crystal & space group & system & method & remark & result \\
\hline
tantalum diboride & No. 191 & vacancy-mediated vanadium diffusion, occupying the Ta lattice site, associated with a missing Ta atom & PBEsol on r2SCAN geometries & not checked against measurements & solute-vacancy binding energy (positive if they attract) -0.03 eV \\
sapphire (aluminium oxide) & - & Cu interstitial (Cu_i), total spin moment of 1 μB in the 0 charge state and 0 μB in the -1 charge state, with a metastable structure in the 0 charge state & HSE06 + one-dimensional multiphonon theory & one charge is never the lowest (negative U); one vibration describes it poorly; near or past the s-wave limit, so it only shows fast capture; such values missed their lab check badly, and real capture can be far faster & direct multiphonon capture cross-section at 300 K (electron capture at charge 0) 1.8e-13 cm²; direct multiphonon capture cross-section at 150 K (electron capture at charge 0) 2.4e-13 cm²; direct multiphonon capture cross-section at 450 K (electron capture at charge 0) 1.5e-13 cm²; direct multiphonon capture coefficient at 300 K (electron capture at charge 0) 3.3e-06 cm³/s; activation energy of the capture cross-section near 300 K (electron capture at charge 0) -0.01 eV \\
amorphous indium-zinc oxide (5:1 In:Zn) & - & O atom (bonded to 1 In and 3 Zn; 2.78 Å from the defect) at interstitial H (charge +1; as a hydroxyl; nearest metals In at 2.7 Å, Zn at 2.7 Å, In at 2.8 Å, In at 2.9 Å and In at 3.2 Å) & r²SCAN & not checked against measurements; a learned potential made the glass; includes a lasting rearrangement of the glass; without the cell's charged background, about 0.2 eV higher per unit of positive charge; with the core hole its sign may differ & initial-state O 1s binding-energy shift (relative to its element's mean in the defect-free film) -0.25 eV; initial-state O 1s binding-energy shift (relative to the same atom without the defect) -0.34 eV \\
a-Si3N4 surface (4.3 NH2 nm⁻², 4.3 NH nm⁻²) & - & band of the antisymmetric N-H stretch of NH2 bonded to Si (the higher in wavenumber of 2 such; one mode per cell) at the reacting site before the step N-H* + HfCl4 → N-HfCl3* + HCl, 1.2 nm² supercell & GGA-PBEsol & such values missed their lab check in r2SCAN+rVV10; one small patch, and a learned potential made the glass & harmonic wavenumber 3507 cm-1 \\
Pb-doped InGaZnO4 (R3m, 6.25% of In sites, 7.7×10²⁰ cm⁻³) & - & periodically doped crystal, Ga and Zn segregated by layer, neutral dopants, cell held at the pristine r2SCAN size and shape, no spin-orbit interaction & TASK on r2SCAN geometries & not checked against measurements; one dopant per cell can't show mixed charge states & number of free carriers per dopant in the host's bands 0.00 \\
MoN & Pnma & Zr migration by the vacancy mechanism, on Mo's site, paired with a vacancy of Mo, axes b < c < a & r²SCAN & not checked against measurements; the perfect host can distort, which makes this less sure; a structure wasn't relaxed in its final electronic state & solute-vacancy binding energy (positive if they attract) 0.66 eV \\
bare Si0.5Ge0.5(100) in the p(2×2) buckled-dimer reconstruction & - & Si atom (bonded to 2 H and 2 I) of intact adsorbed SiH2I2, coverage = 0.82/nm2 & HSE06 ΔSCF on r2SCAN+rVV10 geometries & not checked against measurements; one random arrangement of the alloy; at best metastable, as a reacted form is lower; less sure, as electrons probably drifted into a level that the hole pulls down & core-level Si 2p3/2 binding-energy shift (relative to Si bonded to 2 H and 2 I in gaseous SiH2I2) -1.13 eV \\
Bi_3 on single-layer WS2 & - & no chemical reaction with the support & rev-vdW-DF2 & the same calculation in r2SCAN+rVV10 missed its lab check & energy of the heaped or upright form less the flat-lying form 0.24 eV \\
gas-phase ligand exchange Ti(CH3)2Cp2 + AlH3 → TiH(CH3)2Cp + AlH2Cp & - & - & PW6B95-D3(BJ)//ωB97X-D3(BJ) & not checked against measurements & reaction enthalpy at 298 K 90.3 kJ/mol \\
clean silicon (111) surface with a 2×2 array of adatoms & - & reaction SiH2I2(g) → SiH2I* + I* (dissociative adsorption; SiH2I goes to the Si rest atom and I to the Si adatom) at an adatom and the nearest rest atom (bare Si and bare Si), surface cell area 1.54 nm² & transition-state theory on rev-vdW-DF2//r2SCAN+rVV10 & r2SCAN+rVV10 missed its lab check on barriers & log10 of the rate constant of crossing the barrier in s⁻¹ (from the adsorbed state, 800 °C) 10.9; log10 of the rate constant of crossing the barrier in s⁻¹ (from the adsorbed state, 1000 °C) 11.1 \\
Al at the (310)[001] Σ5 STGB of bcc W & - & 1.26 solutes per nm² of boundary & RPBE & the same calculation in r2SCAN missed its lab check & segregation energy from its most stable site in bulk W (negative if bound) (most stable site) -0.36 eV \\
initially bare Rh(100), after adsorbing 10.5 Cl per nm² & - & reaction HCl(g) → Cl(surface) + 1/2 H2(g), 1.15 nm² cell & rev-vdW-DF2//r2SCAN+rVV10 & r2SCAN+rVV10 missed its lab check; r2SCAN+rVV10's magnetism here may be an artefact & mean reaction energy (from zero up to this coverage) -0.89 eV \\
protonolysis reaction WOCl4(g) + CH3SH(g) → WO(CH3S)Cl3(g) + HCl(g) & - & - & PW6B95-D3(BJ)//ωB97X-D3(BJ) & the same calculation in ωB97M-V missed its lab check on transition metals' reaction enthalpies & reaction enthalpy at 298 K 7.2 kJ/mol \\
reaction Ru(EtCp)* + O* → Ru(cyclo[C(CHCH3)CHCHCHCH])* + OH* on Ru(0001) & - & - & harmonic transition-state theory on r2SCAN+rVV10//rev-vdW-DF2 & the same calculation in rev-vdW-DF2 missed its lab check on barriers; an adsorbate's ring lies on the surface, and has nearly left its metal; the barrier may be too low, as DFT didn't follow the whole path & log10 of the backward rate constant in s⁻¹ (300 °C, per site at unit coverages) 4.7 \\
Hf0.5Zr0.5O2 in the monoclinic P21/c phase, anion-doped with Se on 6.25% of anion sites & - & stress-free, Hf16Zr16O60Se4 SQS supercell, one configuration & r²SCAN & - & mean static permittivity (at fixed strain) 22.6; lowest principal static permittivity (at fixed strain) 18.3; middle principal static permittivity (at fixed strain) 24.4; highest principal static permittivity (at fixed strain) 24.9 \\
SiO2/GaN(1-100) stack & - & O vacancy (charge +2; 1.4 Å into the amorphous SiO2 from the interface; nearest its centre are Si at 2.2 Å, O at 2.3 Å and O at 2.3 Å) in a stack & PBEsol on HSE06 geometries & atoms' shifts narrowly missed their lab check; one small model of the interface & initial-state O 1s binding-energy shift caused by the defect (mean over 2 atoms 3.3 Å from the defect's centre) 0.73 eV; initial-state Ga 2p binding-energy shift caused by the defect (one atom 3.6 Å from the defect's centre) 0.82 eV; initial-state Ga 2p binding-energy shift caused by the defect (one atom 3.8 Å from the defect's centre) 1.20 eV; initial-state Si 2p binding-energy shift caused by the defect (one atom 3.8 Å from the defect's centre) 0.61 eV \\
zinc blende BeO & - & σij = 0 for all components & r²SCAN & - & lattice constant a 3.797 Å \\
magnesium- and silicon-codoped wurtzite Al0.67Sc0.33N, with 2.08% and 2.08% of cation sites occupied, respectively & - & stress-free, Al30Sc16SiMgN48 SQS supercell, one configuration & LDA & - & longitudinal sound speed along c at open circuit 8.53 km/s \\
A-type lanthanum(III) oxide & - & Si atom occupying a La lattice site (SiLa), total spin moment of 1 μB in the 0 charge state and 0 μB in the -1 charge state, with a metastable structure in the 0 charge state & HISS & one charge is never the lowest (negative U) & mass-weighted displacement ΔQ between the charge states (0/-1) 3.03 amu^½ Å; largest displacement of an atom between the charge states (0/-1) 0.30 Å \\
the reaction Ru(C2H5)F4* → RuF4* + C2H5* on Al/Ru-terminated RuAl(110) & - & - & harmonic transition-state theory on optB88-vdW//rev-vdW-DF2 & the same calculation in rev-vdW-DF2 missed its lab check on barriers; only an estimate, as no saddle converged & log10 of the forward rate constant in s⁻¹ (200 °C) -0.7; log10 of the forward rate constant in s⁻¹ (300 °C) 1.8; log10 of the forward rate constant in s⁻¹ (400 °C) 3.5; log10 of the backward rate constant in s⁻¹ (300 °C, per site at unit coverages) -0.2 \\
amorphous indium-gallium oxide (1:1 In:Ga) & - & O atom (bonded to 3 In; 2.76 Å from the defect) at interstitial H (charge -1; as a hydroxyl; nearest metals Ga at 2.3 Å, In at 2.6 Å, In at 2.7 Å, Ga at 2.7 Å and Ga at 2.7 Å) & LAK on r2SCAN geometries & such values missed their lab check; a learned potential made the glass; metals trap two of the electrons, and in HSE06 such forms are almost never as stable as charge +1; includes a lasting rearrangement of the glass & quadrupole coupling C_Q of ¹⁷O 5.39 MHz \\
reaction Mo(CH2CHCH2)Cp(CO)2* → Mo(cyclo[CCHCHCHCH])(CH2CHCH2)(CO)2* + H* on Mo(321) precovered with 10.8 O per nm² & - & 1.67 nm² surface supercell & rev-vdW-DF2 & this method missed its lab check on clean surfaces' barriers; the barrier may be far too high, as the path may not begin at the reactant's lowest pose; the clean surface was searched harder than the layer; it binds differently on the clean surface & energy of the transition state less that on the clean surface, both relative to the gas 4.81 eV \\
the aqueous oxidation of the Si-H bond of Si(GeH3)3-H (a cluster model of SiGe) by H2O2 with HCl & - & 3 further explicit waters, etchant at 1 mol/L, its parts already together, one-step oxidation & ωB97M-V/C-PCM//B3LYP-D4 & this method missed its lab check & Gibbs energy of the reactant complex relative to the separated reactants (25 °C) 40.9 kJ/mol; Gibbs energy of the product complex relative to the separated reactants (25 °C) -389.5 kJ/mol \\
inward diffusion of F at the C49-TiSi2(021) surface terminated by Si & - & axes a < c < b, the most weakly bound atom of an adsorbed layer of 4.9 F atoms/nm² (4 per cell), with the others left on the surface, from its most stable site on the surface to that up to 2.37 Å deep & rev-vdW-DF2 & not checked against measurements; the real surface would probably be partly covered by its own adatoms; rough, as the saddle is mainly a motion of other atoms; the saddle leads to a state with a displaced host atom & rate prefactor (300 °C) 1.4e+12 s⁻¹ \\